Calculated properties

| compound | space group | system | functional | result |
|---|---|---|---|---|
| MnPtCo2Ni4B8 | Cm | - | LAK | average DOS within approximately ±0.4 eV of the Fermi level 0.389 states/eV per atom |
| BaSrMgIn | F-43m | (110) surface, 8.8 Å film | vdW-DF | WF 1.9 eV |